First-principles data

| Crystal | Theory | Remark | Result |
|---|---|---|---|
| a-Al₂₂.₈Ge₁₂.₇B₁.₉O₆₂.₅ | r2SCAN+rVV10 | a learned potential made the glass | material density 3.676 g/cc; modulus of elasticity 113.559 GPa; average cation CN 4.509; average bond length d_avg 1.791 Å; energy of formation -2.604 eV/atom |
| a-Si₂₉.₃Al₃.₄Mg₁.₇O₆₅.₅ | a learned potential | - | mass density ρ_m 2.258 g/cc; atom density 67.776 atoms/nm³; average cation coordination 4.035 |
| a-GeSbTeSe (atomic ratio Ge:Sb:Te:Se = 28:19:28:25) | r2SCAN+rVV10 | a learned potential made the glass | material density 5.38 g/cc |
| CuCoP metallic glass (atomic ratio Cu:Co:P = 67:22:11) | r2SCAN | a learned potential made the glass | material density 8.416 g/cc; mean coordination 11.97; average bond length d_avg 2.523 Å; energy of formation 0.046 eV/atom |